We ran r2SCAN on a (1 0 0) slab of Au₂Al (Pnma) (film 13.6 angstroms in thickness) (remark: doubtful: it includes the strain energy of another functional's geometry) and found that its surface energy is 1.18 J/m2.

When a (112̄0) slab of In₄AlP₄Sb (Cm) (film 4.2 angstroms in thickness) is calculated with HSE06, the theoretical bandgap is 2.39 eV.

When CoPt₂Cu₄ (Immm) is calculated with EAM (force field), the lowest optical phonon frequency at Γ (imaginary shown as negative) is 40.68 cm⁻¹.

We ran HSE06 on a (0 0 1) slab of VMo₄ (C2/m) (film 10.7 angstroms in thickness) and found that its theoretical bandgap is 0.00 eV.

When the neutral B_Ga defect (site 1 of 3) in GaBAs₂ (P3m1) (supercell size: 48 atoms) is calculated with HSE06, the theoretical maximum gap around the Fermi energy is 1.008 eV and the theoretical HOMO-LUMO gap is 1.008 eV.

We ran PBEsol on a (1 1 0) slab of In₂GeS (I4̄2d) (film 4.2 angstroms in thickness) and found that its electron affinity χ is 3.72 eV.

We ran SevenNet-0 (machine-learned potential) on TiNbTa₄Ni₂Al₁₆ (Fmm2) and found that its enthalpy of formation is -0.37 eV atom⁻¹.

When ordered Sc₃Te₀.₅Se₀.₅ (Amm2) is calculated with HSE06, the incompressibility is 72 GPa.

When the Br_S defect (site 1 of 3) in wurtzstannite Cu₂ZnSnS₄ (1 out of 16) is calculated with LDA, the theoretical maximum gap around the Fermi energy is 0.533 eV and the theoretical HOMO-LUMO gap is 0.000 eV.

When a (1 1 0) slab of Ta₄W₄Mo₃ (C2/m) (film 8.9 angstroms in thickness) is calculated with LDA (remark: doubtful: it includes the strain energy of another functional's geometry), the surface energy is 3.71 J/m2.

We ran PBEsol on the Ga_Ni defect in NiTl₂OsO₆ (Fm3̄m) (1 out of 4) (remark: not the ground state; doubtful: the moment doesn't fit the electron count, so bands are partly filled on this k-mesh) and found that its net spin magnetisation per cell is 6.556 μ_B and its maximum spin magnetic moment on a single atom is 1.606 μ_B.

We ran HSE12s on Zr substituting for Ti in Co2TiO4 (Imma) (1 in 4) (remark: not the ground state) and found that its theoretical maximum gap around the Fermi energy is 3.107 eV, its theoretical HOMO-LUMO gap is 3.107 eV, its net spin magnetisation per cell is 24 μ_B and its maximum spin magnetic moment on a single atom is 2.750 μ_B.